First-principles data

- hexagonal IrB (iridium monoboride) (space group P-6m2), C at the B position, 1 in 18: HSE06 DOS within ~0.4 eV of EF 0.254 states/eV per atom
- monoclinic MgNi5As2 (space group C2/m): HSE03 DOS within ~0.4 eV of EF 0.449 states/eV per atom
- tetragonal Au2Ag (space group I4/mmm): PBEsol DOS within ~0.4 eV of EF 0.269 states/eV per atom
- trigonal MnIr5Sn6 (space group P-31m), middle pair: HSE06 DOS within ~0.4 eV of EF 0.362 states/eV per atom, spin polarisation of the electronic states near the Fermi level -4.66 %, net spin magnetic moment per cell 7.581 μ_B, largest on-site spin moment 4.226 μ_B
- triclinic TaSnPtS6 (space group P1), vanadium at the Ta position, 1 in 4: optB88-vdW (remark: doubtful: the cells may differ in a second way, such as a distortion that only some of them made, so their differences needn't come from the stated change) DOS within ~0.4 eV of EF 0.258 states/eV per atom
- tetragonal Cu2Ge (space group P4/nmm), neutral Cu antisite on the Ge site, 24-atom cell: r2SCAN+D3(BJ)-ATM DOS within ~0.4 eV of EF 0.333 states/eV per atom
- MgAg2Zn (space group Fm-3m), Ga substituting for Mg, 1 in 8: SOGGA DOS within ~0.4 eV of EF 0.265 states/eV per atom
- YAgAl (space group P3m1): SCAN+rVV10 DOS within ~0.4 eV of EF 0.527 states/eV per atom
- tetragonal YCo2Si2 (space group I4/mmm), Fe at the Co position, 10% Fe: r2SCAN DOS within ~0.4 eV of EF 0.484 states/eV per atom
- ScZr2Al (space group P4/mmm), Mn substituting for Zr, 1 in 16: HSE06 DOS within ~0.4 eV of EF 0.632 states/eV per atom, spin polarisation of the electronic states near the Fermi level 1.28 %, largest on-site spin moment 4.387 μ_B
- Ti4MoAl3 (space group P4/mmm), Hg substituting for Al (site 2 of 3), 1 in 12: BEEF-vdW DOS within ~0.4 eV of EF 0.841 states/eV per atom
- trigonal Ta2WMoS8 (space group P3m1), As at the S position (site 6 of 8), 1 in 32: v2-sregTM DOS within ~0.4 eV of EF 0.420 states/eV per atom
- tetragonal ScPt6Zn (space group P4/mmm): r2SCAN DOS within ~0.4 eV of EF 0.663 states/eV per atom
- La12InSn3 (space group P4/mmm), neutral Sn vacancy (site 2 of 2), 32-atom cell: r2SCAN DOS within ~0.4 eV of EF 1.267 states/eV per atom
- rhombohedral SrNiCuGa (space group R3m), Li at the Cu position, 1 in 8: HSE12s DOS within ~0.4 eV of EF 0.469 states/eV per atom
- Nb2TaMo2W4 (space group C2/m): r2SCAN+D3(BJ) DOS within ~0.4 eV of EF 0.461 states/eV per atom